Calculated properties

According to r²SCAN+U, Cs5NiO2(O2)2 (P-1, triclinic) has a formation energy of -1.21 eV per atom.
According to r²SCAN+rVV10, spinel ZnAl2S4 has a formation energy of -1.23 eV per atom.